Simulation summary

| Crystal | Symmetry | System | Theory | Remark | Result |
|---|---|---|---|---|---|
| gray antimony (Sb) | - | substitutional Y, 1.85% Y-doped | r2SCAN | - | cell length a 4.341 Å; lattice constant c 11.58 Å; mean dopant-site bond length (CN = 6) 3.139 Å; atomic volume change ΔΩ/Ω<sub>0</sub> -0.297 % |
| ZrTi2O6 | C2 | neutral Zr-on-Ti antisite, 36-atom cell, from the pure elements | r2SCAN | doubtful: it includes the strain energy of another functional's geometry | formation enthalpy -0.5 eV |
| monoclinic W<sub>2</sub>V<sub>2</sub>S<sub>5</sub>Te<sub>3</sub> | No. 6 | - | LDA | - | V/N 19 Å^3/atom |
| Ge3N4 | I41/amd | Mo substituting for Ge (6-fold site), 1 in 12 | RS-DDH | doubtful: the moment doesn't fit the electron count, so bands are partly filled on this k-mesh | calculated largest gap near E<sub>F</sub> 0.560 eV; calculated occupied-unoccupied gap 0.000 eV; total magnetic moment per cell 1.5 Bohr magnetons; maximum site-projected spin moment 1.271 Bohr magnetons |
| cubic WAl<sub>12</sub> | No. 204 | La-for-W substitution, 1 of 4 replaced | MS0 | doubtful: it includes the strain energy of another functional's geometry | energy of substitution 3.5 eV |
| cubic Ti<sub>12</sub>Zn<sub>2</sub>AlGa | No. 202 | - | SevenNet-0 (machine-learned potential) | - | enthalpy of formation -0.3 eV per atom |
| hexagonal V<sub>3</sub>C<sub>2</sub>Si | No. 194 | - | HSE06 | - | density of states N(E) averaged over approximately E<sub>F</sub> ± 0.4 eV 0.501 states/eV per atom |
| orthorhombic In<sub>4</sub>AlP<sub>3</sub>As<sub>2</sub> | No. 44 | neutral Al-on-As antisite defect, relative to the pure elements, supercell of 30 atoms | LDA | doubtful: it includes the strain energy of another functional's geometry | formation enthalpy 2.7 eV |
| monoclinic Au<sub>4</sub>GeBi<sub>2</sub> | No. 11 | neutral Ge self-interstitial, cell size N<sub>atoms</sub> = 28 | vdW-DF3-opt1 | - | density of states N(E) averaged over approximately E<sub>F</sub> ± 0.4 eV 0.388 states/eV per atom |
| orthorhombic Fe<sub>3</sub>Ir (100) surface | No. 59 | film thickness 6.0 Å | r2SCAN | doubtful | density of states N(E) averaged over approximately E<sub>F</sub> ± 0.2 eV 0.873 states/eV per atom |
| TbNiAl2 | Cmcm | - | r2SCAN | - | V/N 18 Å^3/atom |
| rhombohedral Sc<sub>4</sub>Rh<sub>2</sub>Ga | No. 166 | Al-for-Ga substitution, 1 of 4 replaced | PET-MAD-S 1.6 (machine-learned potential) | - | energy of substitution 0.4 eV |
| NiAg8 | I4/mmm | (110) surface, 6.0 Å film | HSE06 | - | calculated energy gap 0.0 eV |
| orthorhombic TaMnNiRh<sub>5</sub> | No. 47 | - | PBEsol+SOC | - | magnetic moment per atom 0.4 μ_B/atom |
| orthorhombic Fe<sub>2</sub>HfSi<sub>2</sub> (010) surface | No. 57 | film thickness 13.9 Å | PBEsol | doubtful | E<sub>surf</sub> 2.6 J m-2 |
| AlPTe2Se2 | P1 | - | WC | doubtful: it relaxed to a cell whose proportions differ from the given one's by over 8% | electron effective mass 0.59 m₀ |